{"formula": "Ga7AlAs8", "sg": "F-43m", "case": "Sr_Ga, an ordered alloy, on the 24g site with 4 As neighbours at a mean 2.46 Å", "xc": "HSE06", "r_min(Sr–As), charge state q = 0 [angstrom]": 2.83, "Sr off-site displacement, q = 0 [angstrom]": 0.84, "r_min(Sr–As), charge state q = -1 [angstrom]": 2.84, "Sr off-site displacement, q = -1 [angstrom]": 0.62}
{"formula": "luzonite Ga3AlAs4", "case": "Sr_Ga, an ordered alloy", "xc": "DD-RSH-CAM", "remark": "this charge state isn't settled", "r_min(Sr–As), charge state q = +1 [angstrom]": 2.87, "Sr off-site displacement, q = +1 [angstrom]": 0.75}